First-principles data

We ran DFT-PBEsol on rock-salt aluminum nitride and found that its density is 4.114 g/cm³, its mean distance to the nearest neighbour is 2.022 Å, its lattice constant a is 4.045 Å and its mean distance from the Al site to its 6 nearest neighbours is 2.022 Å. Experimentally, it has a = 4.04 Å (rocksalt). Experimentally, AlN (P63mc) has a density of 3.255 g/cm³ (ceramic, 98-99.8% purity). When Au3Pd3Sb2 [R-3m] is calculated with DFT-PBE, the density is 12.86 g/cm³, the mean distance to the nearest neighbour is 2.783 Å, the lattice constant a is 4.617 Å, the lattice constant c is 24.20 Å and the mean distance from the Sb site to its 10 nearest neighbours is 2.924 Å. When HfMoCN [R3m] is calculated with DFT-PBE, the density is 11.12 g/cm³, the mean distance to the nearest neighbour is 2.204 Å, the lattice constant a is 3.167 Å, the lattice constant c is 15.50 Å and the mean distance from the Hf site to its 6 nearest neighbours is 2.251 Å. We ran PBE+D3(BJ) on PtTiTe4 [P2/m] and found that its density is 8.190 g/cm³, its mean distance to the nearest neighbour is 2.723 Å, its lattice constant a is 5.820 Å, its lattice constant b is 3.912 Å, its lattice constant c is 6.708 Å and its β of the conventional cell is 90.48 °.